Simulation summary

Formula & Symmetry & Case & Functional & Remark & Result \\
\hline
Ta2WSi6 & C222 & (001) surface, 13.0 Å film & r²SCAN & - & near-Fermi-level density of states (DOS, window half-width ≈ 0.2 eV) 0.546 states/eV per atom \\
tetragonal Zr$_2$Si & I4/mcm & (100) slab, 6.6 Å film & GGA-PBEsol & - & near-Fermi-level density of states (DOS, window half-width ≈ 0.2 eV) 0.876 states/eV per atom \\
Ni3Ga2Sb2 & C2/m & (001) surface, 10.3 Å film & LDA & - & near-Fermi-level density of states (DOS, window half-width ≈ 0.2 eV) 0.434 states/eV per atom \\
orthorhombic Ti$_3$CN$_2$ & Immm & (001) slab, 18.2 Å film & GGA-PBE & - & near-Fermi-level density of states (DOS, window half-width ≈ 0.2 eV) 0.381 states/eV per atom \\
orthorhombic PtPdGeSi & Pmn2$_1$ & (100) slab, 7.2 Å film & GGA-PBE & - & near-Fermi-level density of states (DOS, window half-width ≈ 0.2 eV) 0.446 states/eV per atom \\
rhombohedral MgRuN$_2$ & R3m & (11$\bar{2}$0) slab, 6.5 Å film & GGA-PBEsol & - & near-Fermi-level density of states (DOS, window half-width ≈ 0.2 eV) 0.496 states/eV per atom \\
TiSSe & P3m1 & sheet, 4 layers & PBE+D3(BJ) & - & near-Fermi-level density of states (DOS, window half-width ≈ 0.2 eV) 0.245 states/eV per atom \\
orthorhombic HfV$_3$ & Cmmm & (010) slab, 9.2 Å film & GGA-PBE & - & near-Fermi-level density of states (DOS, window half-width ≈ 0.2 eV) 1.591 states/eV per atom \\
YNi2Ge2 & I4/mmm & (100) surface, 8.1 Å film & GGA-PBE & - & near-Fermi-level density of states (DOS, window half-width ≈ 0.2 eV) 0.712 states/eV per atom \\
SnPbS$_2$ & - & thin film exposing the (110) face, about 12 Å thick ({100} on the underlying cubic axes), with Cd for the outermost Pb & rev-vdW-DF2 & doubtful & near-Fermi-level density of states (DOS, window half-width ≈ 0.2 eV) 0.092 states/eV per atom \\
rocksalt YSb & Fm$\bar{3}$m & (001) slab, 15.3 Å film & WC & - & near-Fermi-level density of states (DOS, window half-width ≈ 0.2 eV) 0.144 states/eV per atom \\
InPN2 & P3m1 & sheet, 3 layers & LDA & - & near-Fermi-level density of states (DOS, window half-width ≈ 0.2 eV) 0.223 states/eV per atom \\
ZrTiGe2 & Amm2 & (010) surface, 7.7 Å film & LDA & - & near-Fermi-level density of states (DOS, window half-width ≈ 0.2 eV) 0.735 states/eV per atom \\
fcc Cu & - & (001) slab, 8.9 Å film & GGA-PBEsol & - & near-Fermi-level density of states (DOS, window half-width ≈ 0.2 eV) 0.283 states/eV per atom \\
RuPt & P-6m2 & - & r²SCAN+rVV10 & - & near-Fermi-level density of states (DOS, window half-width ≈ 0.2 eV) 1.343 states/eV per atom; average Fermi velocity 3.648 10⁵ m/s \\
monoclinic Fe$_4$Ni & C2/m & (100) slab, 5.7 Å film & GGA-PBE & - & near-Fermi-level density of states (DOS, window half-width ≈ 0.2 eV) 1.057 states/eV per atom; electron spin polarization in an energy window around E$_F$ -64.90 %; largest on-site spin moment 2.829 μB \\